Crystal; Space group; Case; Method; Volume [Å³ per atom]
Au3Mg2Ca; P4/mmm; -; HSE06; 19.7
Cu4Zn2Sn2Se7S; P1; at 1.5 GPa; r²SCAN; 22.2
AlMn3Cr2; P4/mmm; +1.5% biaxial strain in the (001) plane; LDA; 11.0
SnGeO4; I-4m2; -2.4% biaxial strain in the (001) plane; rigid-ion Morse (force field); 11.5